We ran ωB97M-V//ωB97X-D3(BJ) on the gas-phase silylation MoH2Cp2 + SiH4 → MoH2(SiH3)Cp + CpH (remark: not checked against measurements) and found that its enthalpy of reaction at 298 K is 247.3 kJ mol⁻¹, its molar Gibbs energy change on reaction at 100 °C and a pressure of 1 bar is 220.3 kJ mol⁻¹, its molar Gibbs energy change on reaction at 200 °C and a pressure of 1 bar is 212.9 kJ mol⁻¹, its molar Gibbs energy change on reaction at 300 °C and a pressure of 1 bar is 205.5 kJ mol⁻¹ and its molar Gibbs energy change on reaction at 400 °C and a pressure of 1 bar is 198.1 kJ mol⁻¹.
We ran binary-encounter-Bethe (BEB) theory on Hartree-Fock orbitals with an ωB97M-V threshold on gaseous InMe(NMe2) (name: (dimethylamido)(methyl)indium) (remark: not checked against measurements) and found that its electron-impact ionisation rate coefficient for Maxwellian electrons at kT = 2 eV is 8.4e-16 m³/s, its electron-impact ionisation rate coefficient for Maxwellian electrons at kT = 3 eV is 4.8e-15 m³/s, its electron-impact ionisation rate coefficient for Maxwellian electrons at kT = 5 eV is 2.5e-14 m³/s and its electron-impact ionisation rate coefficient for Maxwellian electrons at kT = 10 eV is 1.1e-13 m³/s.
We ran LAK on r2SCAN geometries on an O atom (bonded to 1 In, 1 Ga and 1 Zn; 3.44 Å from the defect) at an O vacancy holding one H (charge -1; as H on metal; the missing O was bonded to 1 In, 1 Ga and 1 Zn; nearest metals Ga at 2.1 Å, Zn at 2.3 Å, Zn at 3.1 Å, In at 3.4 Å and Zn at 3.5 Å) in amorphous multicomponent oxide with In, Ga and Zn cations in a mole ratio of 1:3:6 (remark: such values missed their lab check; a learned potential made the glass; it may ionize in a larger cell; metals trap two of the electrons, and in HSE06 such forms are almost never as stable as charge +1) and found that its ¹⁷O C_Q is 4.96 MHz.
When the gas-phase dissociative electron attachment e⁻ + MoCl(NMe2) → Mo(NMe2) + Cl⁻ is calculated with r2SCAN-D4//ωB97X-D3(BJ) (remark: not checked against measurements), the thermodynamic energy threshold E_thr at 0 K is 1.04 eV.